{"compound": "MoOCl4 on Mo(110) with 10.7 preadsorbed Si atoms per nm²", "system": "1.12 nm² surface supercell", "method": "optB88-vdW//rev-vdW-DF2", "remark": "the same calculation in rev-vdW-DF2 missed its lab check on clean surfaces; the surface itself rearranges; an adsorbed state may be short-lived; it may split as it lands; a ligand has nearly left the adsorbed molecule; the clean surface was searched harder than the layer", "adsorption energy difference from the bare surface (positive if weaker) [eV]": 3.32}
{"compound": "gas-phase dissociative ionization e⁻ + La(NMe2)2(OH) → La(NMe2)(OH)⁺ + NMe2 + 2 e⁻", "method": "ωB97M-V//ωB97X-D3(BJ)", "remark": "not checked against measurements", "0 K thermochemical threshold energy [eV]": 8.03}